First-principles data

| crystal | symmetry | method | remark | result |
|---|---|---|---|---|
| Mn3Fe6Si2Ge | Immm | DFT (PBEsol) | - | energy of mixing from MnFe2Si and MnFe2Ge in the Fm-3m structure 0.407 meV/atom; Poisson's ratio (Hill average) 0.365; longitudinal speed of sound in a polycrystal 6.645 km/s; transverse speed of sound in a polycrystal 3.065 km/s; elastic Debye temperature 466.6 K |
| Mn3Fe6SiGe2 | Immm | r2SCAN meta-GGA | doubtful: it includes the strain energy of another functional's geometry | energy of mixing from MnFe2Si and MnFe2Ge in the Fm-3m structure 17.47 meV/atom |